Simulation summary

Crystal; Symmetry; Functional; Remark; Result
AgHg12; Im-3; Meep, on r²SCAN; -; "wire-grid extinction ratio at 248 nm 9.5 dB; wire-grid transmittance at 248 nm 37 %"
Ag2HgSnTe4; I-42m; r²SCAN+rVV10; -; net moment 0.0 μB per atom
CaNi2Al; Fm-3m, No. 225; DFT-r2SCAN; -; "shear modulus 19 GPa; Young's modulus 54 GPa"
SnTa2Se4; Imm2, No. 44; DFT-r2SCAN; -; net moment 0.0 μB per atom
Fe9O10; P-1; r²SCAN+U; -; "shear modulus 65 GPa; Young's modulus 172 GPa"
Na3Ta12O31; Pm; DFT-r2SCAN; -; energy of formation -3.0 eV per atom
HgTeI; C2/m; r²SCAN+rVV10; -; net moment 0.0 μB per atom
LaGaBiSb; C222_1, No. 20; r²SCAN+rVV10; -; "density 7.83 g/cm³; energy above competing phases 14 meV/atom; cohesive energy 3.92 eV/atom; states at Fermi level 0.17 per eV per atom"
Li4Fe(P3O9)2·4H2O; P-1, No. 2; r²SCAN+U; without scattering by spins; "lattice thermal conductivity along a at 300 K by the Boltzmann equation in r2SCAN+U 1.63 W/(m K); lattice thermal conductivity along b at 300 K by the Boltzmann equation in r2SCAN+U 1.80 W/(m K); lattice thermal conductivity along c at 300 K by the Boltzmann equation in r2SCAN+U 1.64 W/(m K); lattice thermal conductivity in its best direction at 300 K by the Boltzmann equation in r2SCAN+U 1.95 W/(m K); mean lattice thermal conductivity with one isotope of each element at 300 K by the Boltzmann equation in r2SCAN+U 1.73 W/(m K)"
Sc4In2O; I4/mmm, No. 139; DFT-r2SCAN; -; "free path beyond which half of the heat is carried at 300 K by the Boltzmann equation in r2SCAN 44.3 nm; share of the heat-carrying phonons' scattering that is by four-phonon collisions at 300 K by the Boltzmann equation in r2SCAN 9.1 %"
BaBi2O4; C2/m, No. 12; DFT-r2SCAN; -; "density 6.83 g/cm³; energy above competing phases -29 meV/atom; cohesive energy 4.40 eV/atom"
Th4Co3Sb8; P-42m, No. 111; r²SCAN+rVV10; -; volume 25 Å³ per atom